{"compound": "actinium oxybromide", "space_group": "P4/nmm", "system": "(100) slab, 6.4 Å thick film", "method": "r²SCAN", "surface energy per unit area [J m-2]": 0.77}
{"compound": "VNiSi", "space_group": "P3m1", "system": "Ge substituting for Si (next to 4 Ni), 1 in 12", "method": "GGA-PBEsol", "mean density of states in a window of roughly ±0.4 eV centred on E_F [states/eV per atom]": 0.763, "spin polarization P close to the Fermi level [%]": -2.45, "total magnetization of the cell [μ_B]": 3.466, "maximum spin magnetic moment on a single atom [μ_B]": 0.454}
{"compound": "Ge2Si2C", "space_group": "Cm", "method": "HSE06", "mean density of states in a window of roughly ±0.4 eV centred on E_F [states/eV per atom]": 0.016}
{"compound": "AlScGeSe", "space_group": "I-4m2", "method": "r²SCAN", "mean atomic volume [Å³ per atom]": 20.2}
{"compound": "In4Sb3Se", "space_group": "I-42m", "system": "Ge substituting for Sb (site 2 of 2), 1 in 12", "method": "r2SCAN+rVV10+SOC", "remark": "doubtful: it includes the strain energy of another functional's geometry", "substitution energy E_sub [eV]": -0.33}
{"compound": "Al4In4As5Sb3", "space_group": "Cm", "method": "WC", "computed HOMO-LUMO gap [eV]": 0.000}
{"compound": "Pd2Te", "system": "thin (001)-oriented layer, roughly 12 angstroms thick", "method": "GGA-PBEsol", "a-axis lattice constant [Å]": 3.547, "average nearest-neighbour interatomic distance [Å]": 2.691, "thickness between the outermost atoms [Å]": 10.60}
{"compound": "Cd2MgS2Se", "space_group": "Cm", "method": "r²SCAN", "mean atomic volume [Å³ per atom]": 25.6}
{"compound": "Cu7Ni5", "space_group": "P3m1", "system": "copper-site palladium (site 1 of 7), dopant: Pd, 14.3%", "method": "BEEF-vdW", "remark": "doubtful", "total magnetization of the cell [μ_B]": 2.541}
{"compound": "HfAg2BaSe4", "space_group": "I222", "system": "(100) slab, 10.0 Å thick film", "method": "GGA-PBEsol", "surface energy per unit area [J m-2]": 0.37}
{"compound": "ZnPd2Ti", "space_group": "I4/mmm", "method": "r²SCAN", "formation energy [eV/atom]": -0.64}
{"compound": "5H-AlCaSi", "space_group": "P-6m2", "method": "r²SCAN", "mean density of states in a window of roughly ±0.4 eV centred on E_F [states/eV per atom]": 0.326}
{"compound": "Ga3Cu3Se2Te4", "space_group": "Cc", "method": "AM05", "computed widest DOS gap near the Fermi level E_F [eV]": 0.236, "computed HOMO-LUMO gap [eV]": 0.236}
{"compound": "InSn2SbTe5", "space_group": "Cmc21", "system": "free-standing 2D crystal, number of layers: 1", "method": "rVV10", "computed smallest direct gap [eV]": 0.834}
{"compound": "TaTiGe", "space_group": "P-62m", "method": "r²SCAN", "a-axis lattice constant [Å]": 6.868, "cell length c [Å]": 3.588, "mass density [g/cc]": 10.24, "average nearest-neighbour interatomic distance [Å]": 2.604, "average nearest-neighbor distance around Ti (CN = 12) [Å]": 2.861}
{"compound": "IrLaMgGe2", "space_group": "I-4m2", "method": "r²SCAN", "formation energy [eV/atom]": -0.73}
{"compound": "LaRu2Ga2", "space_group": "I4/mmm", "system": "Au substituting for Ru, 1 in 10", "method": "r2SCAN+D3(BJ)-ATM", "mean density of states in a window of roughly ±0.4 eV centred on E_F [states/eV per atom]": 0.554}
{"compound": "CdRb2O2", "space_group": "Pbcn", "system": "(001) slab, 9.4 Å thick film", "method": "HSEsol", "computed smallest direct gap [eV]": 2.441}
{"compound": "Cu3N", "space_group": "Pm-3m", "system": "Mn substituting for Cu, 1 in 24", "method": "LDA", "remark": "doubtful: the moment doesn't fit the electron count, so bands are partly filled on this k-mesh", "computed HOMO-LUMO gap [eV]": 0.000}
{"compound": "Li3AlCu12", "space_group": "Im-3m", "method": "GGA-PBEsol", "mean atomic volume [Å³ per atom]": 11.6}
{"compound": "Y2Ge3", "space_group": "Immm", "system": "neutral yttrium interstitial, supercell of 25 atoms, under yttrium-rich conditions", "method": "r²SCAN", "remark": "doubtful: it includes the strain energy of another functional's geometry", "formation enthalpy [eV]": 2.01}
{"compound": "RhZr2Mg", "space_group": "P4mm", "system": "(110) slab, 6.8 Å thick film", "method": "v2-sregTM", "E_vac − E_F [eV]": 3.91}
{"compound": "Al7Ag", "space_group": "R-3m", "system": "neutral aluminum interstitial, 32 atoms per supercell", "method": "HSE06", "mean density of states in a window of roughly ±0.4 eV centred on E_F [states/eV per atom]": 0.290}
{"compound": "potassium chloroaurate", "space_group": "P21/c", "system": "neutral vacant gold site (site 2 of 2), 24-atom simulation cell, with respect to the elemental phases", "method": "r²SCAN", "remark": "doubtful", "formation enthalpy [eV]": 3.24}
{"compound": "Cu2MgBa2", "space_group": "P4/mbm", "system": "copper-site manganese, dopant: Mn, 25%", "method": "HSE06", "mean density of states in a window of roughly ±0.4 eV centred on E_F [states/eV per atom]": 0.656, "spin polarization P close to the Fermi level [%]": -5.91, "total magnetization of the cell [μ_B]": 4.975, "maximum spin magnetic moment on a single atom [μ_B]": 4.712}
{"compound": "Sn3Pd2RuMg3", "space_group": "P-62m", "system": "(10-10) slab, 6.6 Å thick film", "method": "GGA-PBEsol", "E_vac − E_F [eV]": 4.29}
{"compound": "smirnite (Bi2TeO5)", "system": "bismuth-site zirconium (3-fold site), 1-in-8 replacement", "method": "HSE06+D3(BJ)", "remark": "doubtful: it includes the strain energy of another functional's geometry", "substitution energy E_sub [eV]": -4.87}
{"compound": "Zr5Zn", "space_group": "P4/mmm", "system": "(110) surface, 6.7 Å film", "method": "r2SCAN+rVV10+SOC", "E_vac − E_F [eV]": 4.01}
{"compound": "RhBaO6I", "space_group": "P312", "system": "neutral hydrogen interstitial, 27 atoms per supercell", "method": "GGA-PBEsol", "total magnetization of the cell [μ_B]": 1, "maximum spin magnetic moment on a single atom [μ_B]": 0.130}
{"compound": "Ga2In2AsSb3", "space_group": "Amm2", "method": "r2SCAN50", "computed widest DOS gap near the Fermi level E_F [eV]": 1.645, "computed HOMO-LUMO gap [eV]": 1.645}
{"compound": "La2PoTe", "space_group": "P4/mmm", "method": "r²SCAN", "mean density of states in a window of roughly ±0.4 eV centred on E_F [states/eV per atom]": 0.697, "ΔH_mix relative to LaPo (Fm-3m) and LaTe (Fm-3m) [meV atom⁻¹]": 7.558}
{"compound": "Nb2WTi2C5", "space_group": "R3m", "method": "vdW-DF3-opt1", "mean density of states in a window of roughly ±0.4 eV centred on E_F [states/eV per atom]": 0.333}